Simulation summary

Q: What does DFT (PBEsol) give for a Te-on-P substitution (Te_{P}) in CuPS in No. 62 (1 in 8)?
A: The mean density of states in a window of roughly ±0.4 eV centred on EF is 0.175 states/eV per atom.